Formula  Symmetry  Functional  Result
BaF₆InV  P3m1, trigonal  r²SCAN+U  on-site magnetic moment m_V 1.53 Bohr magnetons
K₂NpS₄Y  P2/m, monoclinic  r²SCAN+rVV10  on-site magnetic moment m_Np 3.63 Bohr magnetons
FeLaSc₂  P4/mmm, tetragonal  r2SCAN  on-site magnetic moment m_La -0.10 Bohr magnetons; on-site magnetic moment m_Sc -0.37 Bohr magnetons; on-site magnetic moment m_Fe 2.28 Bohr magnetons
La₂Mn₂Ni₁₅  R-3m, rhombohedral  r2SCAN  on-site magnetic moment m_La -0.10 Bohr magnetons; on-site magnetic moment m_Mn 3.68 Bohr magnetons
MnPSc  P-62m, hexagonal  r2SCAN  on-site magnetic moment m_Sc -0.27 Bohr magnetons; on-site magnetic moment m_Mn 3.29 Bohr magnetons
CeCl₈Rb₆  Fm-3m, cubic  r²SCAN+U  on-site magnetic moment m_Ce 1.53 Bohr magnetons
Co₉Ta₂Zr  R-3m, rhombohedral  r2SCAN  on-site magnetic moment m_Zr -0.39 Bohr magnetons
CoIrNi₂  Pmm2, orthorhombic  r2SCAN  on-site magnetic moment m_Co 2.15 Bohr magnetons; on-site magnetic moment m_Ir 0.78 Bohr magnetons
BiCr₄Se₈  R-3m, rhombohedral  r2SCAN  on-site magnetic moment m_Bi 0.04 Bohr magnetons
AgCl₅PuRb  C2/c, monoclinic  r²SCAN+U  on-site magnetic moment m_Pu 4.72 Bohr magnetons
Chevrel phase Mo₆Se₈Yb  -  r2SCAN  on-site magnetic moment m_Yb 0.27 Bohr magnetons
BiCuTi  Pmma, orthorhombic  r²SCAN+rVV10  on-site magnetic moment m_Ti 0.52 Bohr magnetons; on-site magnetic moment m_Cu 0.07 Bohr magnetons